compound  space group  case  theory  remark  strain enthalpy at 13.8% tensile strain [meV/atom]  strain enthalpy at 14.5% tensile strain [meV/atom]  strain enthalpy at 15% tensile strain [meV/atom]  strain enthalpy at 15.3% tensile strain [meV/atom]  strain enthalpy at 15.6% tensile strain [meV/atom]  strain enthalpy at 16.2% tensile strain [meV/atom]
TaAl3 (tantalum trialuminide)  I4/mmm  D022 lattice held at a constant hydrostatic pressure of 8 GPa and strained in tension along [100], other stresses relaxed, stress and strain counted from the state at pressure  DFT (r2SCAN)  past the first instability in r2SCAN  188.6  205.6  217.7  224.8  231.7  230.1